Simulation summary

Crystal  Space group  System  Functional  Remark  Result
Mn<sub>2</sub>CoAl intermetallic  F-43m, No. 216  +1.5% biaxial strain in the (110) plane, other dimensions held  r²SCAN  -  ⟨d<sub>NN</sub>⟩ 2.567 angstrom; shortest Al nearest-neighbour distance 2.565 angstrom; maximum distance from Al to its first-shell neighbors 2.601 angstrom
RbSmO2  R-3m  -1.5% uniaxial strain along [0001]  HSE  -  calculated band gap 0.00 eV
HfCs<sub>2</sub>Br<sub>5</sub>I  I4mm, No. 107  -  r2SCAN+rVV10  doubtful  electron band mass 1.36 mₑ
wurtz-kesterite FeAg<sub>2</sub>SiS<sub>4</sub>  -  spins parallel  r²SCAN  -  max. atomic spin moment m<sub>s</sub> 3.320 μ_B
SrMg<sub>4</sub>Ge<sub>3</sub> (strontium magnesium germanide)  P4/mmm, No. 123  -  LAK  doubtful: it includes the strain energy of another functional's geometry  E<sub>f</sub> -0.34 eV per atom
VTi<sub>3</sub>Si<sub>2</sub>N<sub>2</sub>  P-3m1, No. 164  -  PET-OMat-S (machine-learned potential)  -  single-crystal elastic constant C44 145.7 GPa; polycrystalline Poisson's ratio ν (Hill average) 0.265; polycrystalline longitudinal sound velocity 8.260 km s⁻¹; transverse acoustic velocity v<sub>T</sub> in polycrystalline form 4.673 km s⁻¹; Debye temperature from elastic wave velocities 673.7 K
TaW<sub>3</sub>Se<sub>8</sub> (tantalum tungsten selenide)  P-6m2, No. 187  +1.6% biaxial strain in the (0001) plane  r2SCAN+rVV10  -  density of states N(E) averaged over approximately E<sub>F</sub> ± 0.4 eV 0.196 states/eV per atom
Cs<sub>2</sub>PdS<sub>2</sub> (cesium palladium sulfide)  Cmc2<sub>1</sub>, No. 36  -3.6% biaxial strain in the (100) plane, other dimensions held  GW (G₀W₀@PBE)  -  calculated band gap 2.18 eV